Simulation summary

crystal; system; method; remark; smallest-magnitude principal value of the ¹⁰³Rh hyperfine tensor [MHz]; second-largest-magnitude principal value of the ¹⁰³Rh hyperfine tensor [MHz]; largest-magnitude principal value of the ¹⁰³Rh hyperfine tensor [MHz]; core-polarisation contribution to the isotropic ¹⁰³Rh hyperfine constant [MHz]
β-Ga2O3; Rh_Ga defect, charge +1, spin 1/2, on the Ga site with 6 O at a mean 2.00 Å, about Cs symmetry, nucleus: Rh with 6 O at 1.93 to 2.03 Å, part of the defect and with the most spin; hybrid DFT (HSE06); "transition-metal guests' couplings missed their lab check; the orbital term is left out, and may be large"; 10.3; 22.7; 84.3; 14.3